DFT results

According to r2SCAN+rVV10, a surface Si atom (bonded to 3 Si, and to O of the adsorbate; 0.3 Å below the adsorbate-free surface's top heavy atom) beside the adsorbed product of the step MoO2Cl2 → MoO2Cl* + Cl* on bare Si(100), with buckled dimers (p(2×2)) (coverage 0.85 per nm²) (remark: the product may have lower forms) has a shortest bond length Si-Si of 2.35 Å, a longest bond length Si-Si of 2.40 Å and a bond length Si-O (to the adsorbate) of 1.67 Å.